Simulation summary

At the HSE level, Zr4Cu2N (Fd-3m, No. 227) (remark: the magnetic order is undecided) shows a maximum on-site magnetic moment of 0.15 Bohr magnetons and a magnetization of 0.15 T. At the HSE level, ordered Ga0.2Al0.8Sb (Imm2, No. 44) shows a calculated energy band gap of 1.61 eV. When Ga0.2Al0.8Sb (alloy, F-43m) is measured, the band gap is 1.49 eV (300 K, cast ingot, p-type 8.6e17 to 2.8e18 cm-3, optical). According to a search for hops corrected in HSE06 (with a learned potential, which alone relaxed some or all structures), La3MoO6 (R-3, No. 148) has an Em (Cu_i, lowest-barrier path, HSE06) of 1.129 eV. According to r²SCAN, the (10-14) surface of CaCu4P2 (R-3m) has a surface energy σ of 0.96 J/m2. According to the study of a defect (r2SCAN+rVV10, against HSE06's band edges), platinum on the aluminum site (PtAl) in ordered In0.75Al0.25As (P-43m, No. 215) has a defect formation energy E_f (EF at midgap, most favorable chemical potentials) of 2.70 eV. At the GGA-PBEsol level, Tm7Ta8VC16 (P-1, No. 2) shows a shear elastic modulus of 179 GPa and a Young's modulus of elasticity of 430 GPa. According to r²SCAN, the (0 2 1) BaAs2O6 surface (C2/c, No. 15) has a surface energy σ of 0.48 J/m2. At the HSE level, Sb2O2S (Pnnm) shows a magnetic moment of 0.00 Bohr magnetons per atom. According to G0W0 from r2SCAN (with r2SCAN's spin-orbit coupling added), Sc2GeTe4 (C2/m) has a calculated minimum direct band gap (G0W0+SOC) of 1.27 eV and a calculated difference between the direct and fundamental band gaps (G0W0+SOC) of 0.41 eV. At the rev-vdW-DF2 level, MgIn2Se4 (R-3m, No. 166) shows an atomic volume of 27.6 A^3/atom. According to G0W0 from r2SCAN (with r2SCAN's spin-orbit coupling added), hexagonal InGaO3 (P63/mmc) has a calculated difference between the direct and fundamental band gaps (G0W0+SOC) of 0.30 eV. At the r2SCAN+rVV10, without spin-orbit coupling, over all directions level, MgCN2 (R-3m, No. 166) shows a conduction-band effective mass of 0.95 m₀.